First-principles data

CaReF6 (R-3)
functional: HSEsol
volume: 17.9 Å³/atom

Fr2Rb3KH6 (Cm)
functional: GGA-PBEsol
static permittivity: 9.9

CuAgCoBr4 (I-4), +3% uniaxial strain along [110], other dimensions held
functional: r²SCAN
net moment: 0.43 μB/atom

CO2 (Pa-3), at 4 GPa
functional: HSE06+D3
computed smallest direct gap: 8.951 eV